crystal & case & method & remark & isotropic hyperfine constant A$_{iso}$ of ¹H [MHz] & smallest-magnitude principal value of the ¹H hyperfine tensor [MHz] & ¹H hyperfine interaction along the principal axis of second-strongest coupling [MHz] & largest-magnitude eigenvalue of the ¹H hyperfine matrix [MHz] \\
\hline
amorphous InGaZnO4 of low density (4.75 g/cm³) & H atom (neighbours In at 2.30 Å (which has 5 O); nearest O at 2.24 and 2.29 Å) with the most spin in its sphere at interstitial H (charge 0; as H on metal; nearest metals In at 2.3 Å, In at 2.5 Å, In at 2.6 Å, Ga at 2.7 Å and In at 2.8 Å) & r2SCAN & a learned potential made the glass; the structure isn't a minimum in HSE06; this form is never the stable one in HSE06 & 1160 & 1156 & 1161 & 1163 \\
amorphous Ga-Zn oxide (Ga:Zn = 5:1) & H atom (neighbours Ga at 1.56 Å (which has 3 O), Zn at 1.98 Å (4 O), Zn at 2.03 Å (4 O); nearest O at 2.36 and 2.45 Å) at an O vacancy holding one H (charge 0; as H on metal; the missing O was bonded to 2 Ga and 2 Zn; nearest metals Zn at 1.8 Å, Ga at 1.9 Å, Zn at 2.2 Å, Ga at 2.3 Å and Ga at 3.2 Å) & r2SCAN & not checked against measurements; a learned potential made the glass; this form is never the stable one in HSE06 & 12 & 10.7 & 11.3 & 13.9 \\